amorphous In-Ga oxide (In:Ga = 2:1), O atom (bonded to 2 In and 1 Ga; to 3 In and 1 Ga without the defect; 3.54 Å from the defect) at an O vacancy holding two H (charge 0; as two H on metals; the missing O was bonded to 2 In and 1 Ga; nearest metals Ga at 1.9 Å, In at 2.0 Å, In at 2.1 Å, In at 3.4 Å and In at 3.8 Å); HSE06 on r²SCAN geometries (remark: such values missed their lab check; a learned potential made the glass; the structure isn't a minimum in HSE06; includes a lasting rearrangement of the glass); ¹⁷O quadrupolar coupling constant C_Q 1.93 MHz